RbCu$_4$PoS$_2$ (space group P4/mmm) by r2SCAN -> ΔE vs. competing phases 27 meV/atom
RaBa$_3$Ta$_2$O$_9$ (space group P6$_3$/m) by r2SCAN+rVV10 -> heat of formation -3.3 eV/atom
NbNi$_5$Ga$_4$ (space group P4/nmm) by r2SCAN -> cell volume per atom 12 A^3/atom
LiAg$_6$In (space group Fm-3m) by PBEsol -> lowest principal resistivity ρ$_{min}$ at 300 K (phonon scattering only) 4.86 uOhm cm, ratio of the resistivity along the least conductive direction to that along the most conductive 1.00, electron-phonon resistivity at 77 K in the Ziman approximation 0.94 uOhm cm, temperature coefficient of resistivity (TCR) due to electron-phonon scattering at 300 K 0.35 % per K, Drude scattering time τ at 300 K 18.9 fs, DFT-PBEsol intraband plasma frequency 7.31 eV
TiGePo (space group P4/nmm) by r2SCAN -> cell volume per atom 23 A^3/atom
LiTlSe (space group P4/nmm) by r2SCAN+rVV10 -> maximum eigenvalue of the hole effective-mass tensor 0.81 m_e, VB1–VB2 splitting at the VBM 1.02 eV, minimum CB to CB+1 separation ΔE$_{min}$ around the CBM 0.87 eV, smallest separation ΔE$_{min}$ to the next band for near-edge hole states 0.52 eV, abs(E$_c$↑ − E$_c$↓) 0.00 eV, abs(E$_v$↑ − E$_v$↓) 0.00 eV
YbPdAl (space group Cmcm) by r2SCAN -> calculated band-gap energy 0.0 eV
Sc$_2$Se$_3$ (space group R-3) by PBEsol -> net spin moment 0.0 Bohr magnetons per atom
NbSe$_2$ (space group P6$_3$/mmc), wavelength: 633, thickness: 200 by r2SCAN -> lowest of the three principal plasma energies 1.02 eV, R at 633 nm 28 %, quasi-static Q$_{LSPR}$ (−ε$_1$/ε$_2$) at 633 nm 0.00, CIELAB lightness 59, a* (redness/greenness) 4, yellowness (b*) -9
MgHg$_2$ZnS$_4$ (space group I-42m) by r2SCAN -> ε(0) 14
YRu$_2$B$_2$ (space group Fddd) by PBEsol, quasi-harmonic to first order -> average linear thermal expansion coefficient at 300 K (PBEsol) 5.0 ppm/°C, PBEsol Grüneisen parameter γ at 300 K 1.18, PBEsol thermal pressure coefficient at 300 K 2.81 MPa/K, a-axis thermal expansion coefficient at 300 K (PBEsol) -10.6 ppm/°C, CTE along b at 300 K (PBEsol) 12.3 ppm/°C, PBEsol linear thermal expansion coefficient along the c axis at 300 K 13.2 ppm/°C
MgGa2P4 (space group I-42m) by r2SCAN+rVV10 -> net spin moment 0.0 Bohr magnetons per atom
LaIrS$_3$ (space group Cmcm) by r2SCAN -> ε$_∞$ (r2SCAN) 12.09
InGe$_2$Cl$_6$F (space group P-6m2) by rev-vdW-DF2 -> mass density 3.08 g/cc, ΔE vs. competing phases 128 meV/atom
Pd$_2$B (space group P-3m1) by PBEsol -> mass density 9.92 g/cc, N(E$_F$) 0.32 per eV per atom; vs expt.: Pd2B (orthorhombic, Pnnm): density = 9.93 g/cm³ (theoretical density from lattice)
TaSbAs (space group C2/m) by PBEsol -> PBEsol (∂P/∂T)_V at 300 K 2.71 MPa/K, PBEsol magnitude of the mean linear thermal expansivity at T = 300 K 7.5 ppm/°C
Nb$_2$BeGe (space group P2$_1$/m) by r2SCAN -> logarithmic average phonon frequency ω$_{log}$ 22.8 meV, λ$_{ep}$⟨(ħω)²⟩ with the r²SCAN functional 150 meV²
Cu$_7$Ga$_{11}$S$_{20}$ (space group P222) by a calculation of effective masses (r2SCAN on HSE06+D3's structure, without spin-orbit coupling) -> m$_h$* along the lightest direction 0.86 m_e, VB1–VB2 splitting at the VBM 0.01 eV, minimum CB to CB+1 separation ΔE$_{min}$ around the CBM 0.41 eV, smallest separation ΔE$_{min}$ to the next band for near-edge hole states 0.00 eV, abs(E$_c$↑ − E$_c$↓) 0.00 eV, abs(E$_v$↑ − E$_v$↓) 0.00 eV
RhAsS (space group Pmn2$_1$) by r2SCAN -> mass density 6.91 g/cc, ΔE vs. competing phases 30 meV/atom; vs expt.: RhAsS (pyrite type, Pa-3): density = 7.22 g/cm³ (298 K, X-ray density)
Na4Zn3Ni9O16 (space group P2/m) by r2SCAN (remark: the magnetic order is undecided) -> largest local moment 1.60 Bohr magnetons, net magnetization 0.23 T, absolute spin polarisation at the Fermi level 100 %, E(lowest non-FM order) − E(FM) -69 meV per magnetic atom
BiAlBr6 (space group P-1) by r2SCAN+rVV10 -> mass density 4.57 g/cc, ΔE vs. competing phases 1 meV/atom, cohesive energy of the solid 2.93 eV/atom
Sr$_2$Ga$_2$I (space group P6$_3$/mmc) by PBEsol -> 300 K nanowire resistivity for a square cross section 8 nm on a side 91.8 uOhm cm
TiNb$_2$O$_3$ (space group P4/mmm) by r2SCAN -> heat of formation -2.4 eV/atom
LiNbTe2 (space group P21/m) by r2SCAN -> net spin moment 0.0 Bohr magnetons per atom
Li$_2$MgI$_4$ (space group I-42m) by r2SCAN+rVV10 -> maximum thickness-mode coupling k_t² for longitudinal bulk acoustic waves 2.0 %, d$_{33}$,max 8.9 pC/N, largest e$_{33}$ over all crystal orientations 0.15 C/m2, max. clamped-film piezoelectric constant e31,f 0.14 C/m2, piezoelectric voltage coefficient g$_{33}$ along the direction of its maximum 201.2 mV m/N, largest ratio of the squared effective piezoelectric coefficient e$_{31}$,f to the absolute permittivity 0.5 GPa
Ba(N$_3$)Cl (space group P2$_1$/m) by HSE06 -> calculated E$_g$^dir 5.54 eV
Ac2CCl2 (space group R-3m) by r2SCAN+rVV10 -> mass density 6.18 g/cc, ΔE vs. competing phases 154 meV/atom, cohesive energy of the solid 5.18 eV/atom
CsAu (space group P6$_3$/mmc) by r2SCAN+rVV10 -> total solar absorptance of a smooth, flat surface 63 %, quasi-static Q$_{LSPR}$ (−ε$_1$/ε$_2$) at 1064 nm 1.10, R at 1064 nm 48 %, daylight transmittance at a film thickness of 10 nm 75 %, reflectance contrast between polarisations at 1064 nm 67 points
NiTl (space group P6/mmm) by r2SCAN+rVV10, from the Fermi surface -> ⟨ω$_p$⟩ 4.99 eV
Zr$_2$BCl$_2$ (space group P-3m1) by optB86b-vdW -> cell volume per atom 19 A^3/atom
RhNb$_3$Se$_6$ (space group P6$_3$22) by r2SCAN, for the best-conducting or the mean polarisation (remark: above a zero of ε1 at 0.55 eV that is too damped to count) -> lowest plasmon energy (best-conducting or mean polarization) 22.21 eV
SnF$_2$ (space group P4/nmm) by HSE06 -> calculated band-gap energy 3.6 eV